Calculated properties

monoclinic Pb4C3Ge [Cm] by PBE => d_avg (Pb site to first-shell neighbours) 2.952 Å
Pb2SiC [Cm] by r2SCAN => d_avg (Pb site to first-shell neighbours) 2.978 Å